DFT results

compound	space group	method	remark	energy of mixing from BiVO4 and LaVO4 in the I41/amd structure [meV/atom]
LaBiV2O8	I-4m2	DFT-LDA	doubtful: it includes the strain energy of another functional's geometry	6.195